DFT results

According to r2SCAN+rVV10, a film of Pa3̄ ruthenium diselenide (100) on F4̄3m TaRuSb (100) has an interface separation energy of 2.52 J/m^2, a smallest cross-interface atomic separation of 2.56 Å and an interface dipole Δ of 0.644 eV.

At the HSE06 + spin-orbit coupling level, the interface of AlGaN (31.25% Al) with AlGaN (18.75% Al), strained to Al₀.₁₈₇₅Ga₀.₈₁₂₅N (0001) (remark: this method failed a lab check: barrier for holes) shows an Ev(Al₀.₃₁₂₅Ga₀.₆₈₇₅N) - Ev(Al₀.₁₈₇₅Ga₀.₈₁₂₅N) of -0.0949 eV.